[DFT (LDA)] WMo4S4Se6, bromine substituting for selenium (site 1 of 6) in a sheet, substituted fraction x = 1/12 (remark: doubtful): net spin magnetisation per cell = 0.275 μB, highest spin moment of any atom = 0.071 μB
[vdW-DF2] palmierite-type strontium orthovanadate, cerium substituting for strontium (6-fold site), substituted fraction x = 1/6: net spin magnetisation per cell = 1.999 μB, highest spin moment of any atom = 1.060 μB
[OFR2] EuFCl (P4/nmm), bromine substituting for chlorine, substituted fraction x = 1/8: net spin magnetisation per cell = 56 μB, highest spin moment of any atom = 6.477 μB
[r2SCAN+rVV10] Cs3MnO3 (P1), neutral oxygen-site vacancy (site 3 of 3), simulation box of 28 atoms: net spin magnetisation per cell = 0.000 μB, highest spin moment of any atom = 3.617 μB
[WC] CsTlIn2I4 (P2/m), neutral cesium-site vacancy, simulation box of 32 atoms: net spin magnetisation per cell = 0.996 μB, highest spin moment of any atom = 0.325 μB
[DFT (PBEsol)] K5AuO2Te (P4/mmm), neutral K vacancy (10-fold site), 36-atom cell: net spin magnetisation per cell = 1 μB, highest spin moment of any atom = 0.102 μB
[hybrid DFT (HSE06)] Fe2Co2PtNi3 (Pmm2), neutral cobalt-site vacancy (next to 2 Co, 4 Fe, 4 Ni and 2 Pt), simulation box of 32 atoms: net spin magnetisation per cell = 49.53 μB, highest spin moment of any atom = 3.533 μB
[DFT (LDA)] Sr2ZnSi2O7 (P-421m), Bi substituting for Si, 1 in 8: net spin magnetisation per cell = 1 μB, highest spin moment of any atom = 0.350 μB
[DFT (LDA)] Cs2RbK2CuSb2 (R-3m), neutral rubidium-site vacancy, simulation box of 32 atoms (remark: doubtful: the smearing may have much effect on the result): net spin magnetisation per cell = 0.003 μB, highest spin moment of any atom = 0.000 μB
[DFT (r2SCAN)] IrRhCoAl3 (Pmm2), neutral cobalt-site vacancy (site 1 of 2), simulation box of 48 atoms (remark: doubtful): net spin magnetisation per cell = 2.353 μB
[DFT (PBEsol)] GaAl5N4P2 (P3m1), neutral nitrogen-site vacancy (site 2 of 4), simulation box of 36 atoms (remark: doubtful): net spin magnetisation per cell = 0.200 μB, highest spin moment of any atom = 0.009 μB
[DFT (PBEsol)] stannite copper zinc germanium selenide, vanadium substituting for copper, substituted fraction x = 1/8 (remark: doubtful: the moment doesn't fit the electron count, so bands are partly filled on this k-mesh): net spin magnetisation per cell = 2.444 μB, highest spin moment of any atom = 1.920 μB
[AM05] Ba3Ru2NiO9 (P-3m1), rhenium substituting for ruthenium, substituted fraction x = 1/4 (remark: not the ground state; doubtful: the moment doesn't fit the electron count, so bands are partly filled on this k-mesh): net spin magnetisation per cell = 5.366 μB, highest spin moment of any atom = 1.436 μB
[optB86b-vdW] La3LuO6 (Pm), neutral lanthanum-site vacancy (site 2 of 3), simulation box of 30 atoms (remark: doubtful): net spin magnetisation per cell = 3.001 μB
[BEEF-vdW] Y7FeI12 (R-3), zirconium substituting for yttrium (6-fold site), substituted fraction x = 1/14: net spin magnetisation per cell = 1 μB, highest spin moment of any atom = 1.135 μB
[mTASK] rubidium hydrogen selenate (P1), fluorine substituting for oxygen (site 5 of 12), x_F = 4.17%: net spin magnetisation per cell = 1.003 μB, highest spin moment of any atom = 0.243 μB
[DFT (PBEsol)] SrCaS2O8 (P-3m1), fluorine substituting for oxygen (1-fold site), substituted fraction x = 1/24: net spin magnetisation per cell = 1 μB, highest spin moment of any atom = 0.256 μB
[DFT (r2SCAN)] τ-manganese aluminum (P4/mmm), cadmium substituting for aluminum, substituted fraction x = 1/16 (remark: doubtful): net spin magnetisation per cell = 45.31 μB
[DFT (r2SCAN)] beta-nickel oxalate, neutral oxygen-site vacancy (2-fold site), simulation box of 28 atoms (remark: not the ground state): net spin magnetisation per cell = 8 μB, highest spin moment of any atom = 1.706 μB
[r2SCAN+rVV10] PTO (P21/m), antimony substituting for lead, substituted fraction x = 1/6: net spin magnetisation per cell = 1 μB, highest spin moment of any atom = 0.581 μB
[r2SCAN+D3(BJ)-ATM] K6InTe4Cl (P63mc), bismuth substituting for tellurium (4-fold site), substituted fraction x = 1/16: net spin magnetisation per cell = 1 μB, highest spin moment of any atom = 0.362 μB
[N12] KHBr2 (P63/mmc), neutral hydrogen-site vacancy, simulation box of 32 atoms: net spin magnetisation per cell = 1 μB, highest spin moment of any atom = 0.379 μB
[DFT (r2SCAN)] scheelite-type BaWO4 (I41/a), Cs substituting for Ba, 1 in 4: net spin magnetisation per cell = 1 μB, highest spin moment of any atom = 0.122 μB
[SCAN+rVV10] trirutile Ta2VO6, tellurium substituting for tantalum, x_Te = 12.5% (remark: not the ground state): net spin magnetisation per cell = 11 μB, highest spin moment of any atom = 2.360 μB